Simulation summary

compound, space group, theory, ρ [g/cm^3], mean nearest-neighbour distance [angstrom], unit-cell parameter a [angstrom], length of lattice vector c [angstrom], average distance between Pd and its 8 nearest neighbours [angstrom], average distance between Ag and its 8 nearest neighbours [angstrom]
intermetallic In2ScAgPd2, I4mm, DFT-r2SCAN, 8.960, 2.851, 4.794, 19.20, 2.875, 2.898